Simulation summary

Task: estimate the r2SCAN+rVV10 result for the reaction Zr(C2H5)2* + 2 F* → Zr vacancy + ZrF2(C2H5)2(g) at a top Zr atom (originally bonded to 6 F; already out on the surface, 6.4 Å from its lattice site) on fluorinated m-ZrO₂(1̄11) with 18.0 F/nm² (in a rebuilt form of the surface, 1.33 nm² cell) (remark: not checked against measurements; the surface has many rebuilt forms, and lower ones may exist; the surface is metastable, as it has a lower form).
Answer: energy change on desorption of the etch product 2.54 eV

Task: estimate the RPBE//r2SCAN+rVV10 result for the reaction Hf(HCOO)4* → Hf vacancy + Hf(HCOO)4(g) at a top Hf atom (originally bonded to 6 F) on amorphous HfOF2 (1.39 nm² cell) (remark: not checked against measurements; one site of one small amorphous model).
Answer: energy change on desorption of the etch product 0.50 eV

Q: What does HSE06-D3(BJ)//r2SCAN+rVV10 give for the reaction Sn(NMe3)* + 4 F* → Sn vacancy + SnF4(NMe3)(g) at a top Sn atom (originally bonded to 5 O and 1 F) on rutile-structured SnO₂(110) after surface fluorination to 9.3 F/nm² (1.29 nm² cell) (remark: not checked against measurements; a state may be metastable; sensitive to the slab's thickness)?
A: The energy change on desorption of the etch product is 4.62 eV.

Q: What does r2SCAN+rVV10 give for the reaction Al(dmae)2* + F* → AlF(dmae)2(g) (dmae = 2-dimethylaminoethoxide) at the added Al atom (originally bonded to 5 F) on α-AlF₃(011̄2) carrying one AlF₃ adspecies (1.92 nm² cell) (remark: not checked against measurements)?
A: The energy change on desorption of the etch product is 4.07 eV.

Q: What does ωB97M-V//r2SCAN+rVV10 give for the reaction Ga(HCOO)* + 2 F* → Ga vacancy + GaF2(HCOO)(g) at a top Ga atom (originally bonded to 6 F) on GaF3(01-12) at its sixfold site (2.01 nm² cell) (remark: not checked against measurements; a state may be metastable)?
A: The energy change on desorption of the etch product is 5.09 eV.

Task: estimate the HSE06-D3(BJ)//r2SCAN+rVV10 result for the reaction Zr(CO)* + 4 F* → ZrF4(CO)(g) at the added Zr atom (originally bonded to 6 F) on β-ZrF4(100) with one added ZrF4 unit (1.54 nm² cell) (remark: not checked against measurements).
Answer: energy change on desorption of the etch product 1.82 eV

Task: estimate the r2SCAN+rVV10 result for the reaction Sc(en)* + 3 F* → Sc vacancy + ScF3(en)(g) (en = ethylenediamine) at a top Sc atom (originally bonded to 5 F) on ScF₃(100), fivefold site (1.62 nm² cell) (remark: not checked against measurements; includes a rearrangement of the surface; the vacancy's form may be peculiar to r2SCAN+rVV10).
Answer: energy change on desorption of the etch product 5.79 eV

Q: What does ωB97M-V//r2SCAN+rVV10 give for the reaction In(acnac)3* → In vacancy + In(acnac)3(g) (acnac = 4-iminopent-2-en-2-olate) at a top In atom (originally bonded to 6 F) on InF3(01-12) (1.17 nm² cell) (remark: not checked against measurements; a state may be metastable; crowded by its periodic images)?
A: The energy change on desorption of the etch product is 3.80 eV.

Task: estimate the RPBE//r2SCAN+rVV10 result for the reaction CoCl2(py)* + 2 H* (on O) → Co vacancy holding 2 H + CoCl2(py)(g) (py = pyridine) at a top Co atom (originally bonded to 5 O) on bare CoO(100) (1.42 nm² cell) (remark: not checked against measurements; a structure isn't fully relaxed).
Answer: energy change on desorption of the etch product 0.72 eV

Q: What does HSE06-D3(BJ)//r2SCAN+rVV10 give for the reaction Ga(CF3COO)* + 2 F* → Ga vacancy + GaF2(CF3COO)(g) at a top Ga atom (originally bonded to 3 F and 2 O) on fluorinated β-Ga2O3(010), with 11.6 F per nm² (1.37 nm² cell) (remark: not checked against measurements; the surface is metastable, as it has a lower form)?
A: The energy change on desorption of the etch product is 5.01 eV.

Q: What does HSE06-D3(BJ)//r2SCAN+rVV10 give for the reaction Zn(DME)* + 2 F* → Zn vacancy + ZnF2(DME)(g) (DME = 1,2-dimethoxyethane) at a top Zn atom (originally bonded to 5 F) on ZnF2(110) (1.65 nm² cell) (remark: not checked against measurements)?
A: The energy change on desorption of the etch product is 4.32 eV.

Task: estimate the rev-vdW-DF2//r2SCAN+rVV10 result for the reaction Mn(N2H4)* + 2 Cl* → Mn vacancy + MnCl2(N2H4)(g) at a top Mn atom (originally bonded to 5 Cl) on MnCl2(10-14) (1.58 nm² cell) (remark: not checked against measurements).
Answer: energy change on desorption of the etch product 2.30 eV

Q: What does ωB97M-V//r2SCAN+rVV10 give for the reaction Hf(NMe2)* + 3 F* → Hf vacancy + HfF3(NMe2)(g) at a top Hf atom (originally bonded to 6 F) on HfF4(-111) (1.78 nm² cell) (remark: not checked against measurements)?
A: The energy change on desorption of the etch product is 3.31 eV.

Task: estimate the RPBE//r2SCAN+rVV10 result for the reaction Pb(CO)* + 2 F* → Pb vacancy + PbF2(CO)(g) at a top Pb atom (originally bonded to 7 F) on β-PbF2(111) (1.35 nm² cell) (remark: not checked against measurements; a state may be metastable; the vacancy's form may be peculiar to r2SCAN+rVV10).
Answer: energy change on desorption of the etch product 0.27 eV

Task: estimate the ωB97M-V//r2SCAN+rVV10 result for the reaction Mg(Me2amd)2* → Mg vacancy + Mg(Me2amd)2(g) (Me2amd = N,N'-dimethylacetamidinate) at a top Mg atom (originally bonded to 5 F) on (110) MgF₂ surface (1.58 nm² cell) (remark: not checked against measurements; a state may be metastable; crowded by its periodic images).
Answer: energy change on desorption of the etch product 4.12 eV

Q: What does HSE06-D3(BJ)//r2SCAN+rVV10 give for the reaction Cu(PF3)2* + 2 Cl* → Cu vacancy + CuCl2(PF3)2(g) at a top Cu atom (originally bonded to 4 Cl) on (001) CuCl₂ surface (1.67 nm² cell) (remark: not checked against measurements; a lower magnetic state may exist; an electron also moves, which the equation doesn't show; another spin state is close in energy; its electronic state is in doubt)?
A: The energy change on desorption of the etch product is 1.29 eV.